DFT results

DFT-r2SCAN predicts that KCuAsO4 (Cc) (element: K) has a mean binding energy of the K of 4.54 eV per atom, a mean voltage for removing all the K of 4.54 V, a swelling with the K, against the emptied crystal of 34.1 %, an energy above rivals with all the K removed of 117 meV per atom and a mean voltage of taking out all its K of 4.54 V.

r²SCAN+U gives KMnF4 (P2_1/c, No. 14) (element: K) a mean binding energy of the K of 5.86 eV per atom, a mean voltage for removing all the K of 5.86 V, a swelling with the K, against the emptied crystal of 47.2 %, an energy above rivals with all the K removed of 43 meV per atom and a mean voltage of taking out all its K of 5.86 V.